Calculated properties

A (001)-oriented surface of Rh3Ti2 (space group #139) (7.5 Å film) was studied in r²SCAN, where its electron work function equals 4.35 eV.

The neutral ruthenium vacancy in CHfRu3 (space group #221) (40-atom cell) was studied in r²SCAN, where its near-Fermi-level density of states (DOS, window half-width ≈ 0.4 eV) equals 0.331 states/eV per atom.

Within GGA-PBEsol, a (100) film of BaBiIn3 (about 7 Å thick, with Ga for the outermost In) is found to have an average nearest-neighbor distance of 2.926 Å, a vertical height h between the lowest and highest atoms of 5.257 Å and a nearest-neighbor distance between a substituted site and the rest of the film of 2.855 Å.

Within HISS, Ca substituting for Sr in Sr2Cu3O5 (space group Cmmm) (1 in 8) is found to have a near-Fermi-level density of states (DOS, window half-width ≈ 0.4 eV) of 0.205 states/eV per atom.

Within GGA-PBEsol, substitutional antimony on the molybdenum site in La2MoO5 (space group #87) (1 in 4) is found to have a ΔE_sub of 2.14 eV.

Substitutional silicon on the nitrogen site in As3In5N2 (space group #8) (1 in 6) was studied in HSE, where its ΔE_sub equals 0.63 eV.

Fe5Hf4Zr (space group #123) was studied in MACE-MPA-0 (machine-learned potential) (remark: without LO-TO splitting), where its highest phonon wavenumber at q = 0 (without LO–TO splitting) equals 244 1/cm.

Substitutional gallium on the aluminum site in sodium tetrafluoroaluminate (NaAlF4) (space group #11) (1 in 4) was studied in GGA-PBEsol, where its a equals 3.671 Å, its lattice parameter b equals 5.320 Å, its lattice parameter c equals 7.763 Å, its avg. dopant–NN distance (6 neighbors) equals 1.914 Å and its lattice volume change on a per-atom basis equals 1.382 %.